First-principles data

Compound & System & Theory & Remark & Log10 of the rate constant of the reaction from the adsorbed state in s⁻¹ (250 °C) \\
\hline
SiOCH, modeled as methylated amorphous SiO2 with 2.8 Si-CH3 and 1.4 OH per nm² & reaction RuCpEt(CO)2 → Ru(C5H5)Et(CO)* + CO (RuCpEt(CO)2 = dicarbonyl(cyclopentadienyl)(ethyl)ruthenium) at a full inhibitor layer of acetic acid (bound by AcOH + OH* → C2H3O2* + H2O; 0.7 per nm²), 10 Pa gas pressure, 1.45 nm² cell & transition-state theory on rev-vdW-DF2//r2SCAN+rVV10 & not checked against measurements; from a constrained structure, not a true saddle; one patch of a glass that a learned potential made; the slab may have a lower form; with estimated vibrations & -9.1 \\